compound  space group  method  mean Bader basin volume (Sc) [Å³]  mean Bader basin volume (Ga) [Å³]  mean Bader basin volume (Al) [Å³]
AlGa$_2$Sc$_3$  Cmmm  r2SCAN  12.4  25.4  24.9